Computed values

PBEsol run on Sc2PBi (space group P63/mmc), at 1 GPa finished: calculated electronic band gap = 0.00 eV
PBEsol run on In2Se (space group P-3m1), -0.5% biaxial strain in the (11-20) plane finished: calculated electronic band gap = 0.00 eV
WC run on RbTl2NbSe4 (space group I-42m), at 3 GPa finished: calculated electronic band gap = 1.66 eV
DD-RSH-CAM run on LiZn2AlO4 (space group I-42m) finished: calculated electronic band gap = 6.43 eV
HSE06 run on PtCuIn4 (space group I422) finished: calculated electronic band gap = 0.00 eV
MS0 run on Pt2InZn (space group Pmmm) finished: calculated electronic band gap = 0.00 eV
GW (G0W0 from r2SCAN) run on LiFeF6 (space group R-3) finished: calculated electronic band gap = 5.47 eV
HSE06 run on ordered Ba0.5Sr0.5O2 (space group Amm2) finished: calculated electronic band gap = 4.09 eV